We ran ωB97M-V/SMD//B3LYP-D4 with no outer waters on the monoanion [Hg(OH)₃]⁻ in water solution (T-shaped, singlet) and found that its lowest Hg–hydroxide bond order (Wiberg) is 0.08 and its maximum Hg–OH Wiberg bond index is 0.41.